Computed values

## wurtzite GaN in P6_3mc, no. 186, In–Be complex (In(Ga)–Be(Ga)), charge 0, spin 1/2, about C1 symmetry, nucleus: Ga with 4 N at 1.93 to 1.96 Å, 1.94 Å from the atom with the most spin
r²SCAN on HSE06 geometries results
remark: the isotropic part lacks core polarization; in a test radical the isotropic part was over 25% off the all-electron value
A_iso(⁶⁹Ga): -96.3 MHz
Ga-69 dipolar hyperfine constant A_dip (A∥ = A_iso + 2A_dip): -0.41 MHz

## monoclinic Ga2O3, vacancy–Hf complex (V(Ga)–Hf(Ga)), charge -1, spin 1/2, on the Ga site with 4 O at a mean 1.84 Å and the Ga site with 4 O at a mean 1.84 Å, about Cs symmetry, nucleus: Ga with 4 O at 1.83 to 1.86 Å, 4.28 Å from the atom with the most spin
DD-PBE0 on HSE06 geometries results
remark: this charge is never the stable one; the isotropic part lacks core polarization
A_iso(⁶⁹Ga): -4.28 MHz
Ga-69 dipolar hyperfine constant A_dip (A∥ = A_iso + 2A_dip): 0.29 MHz